With r2SCAN meta-GGA, we obtain for Pt$_{5}$Cu (space group P4/mmm, no. 123) a volume of 15 Å³/atom.